Simulation summary

Calculations on NbLiS2 (space group P-6m2) with vdW-DF-C09 yield a formation energy of -1.6 eV atom⁻¹.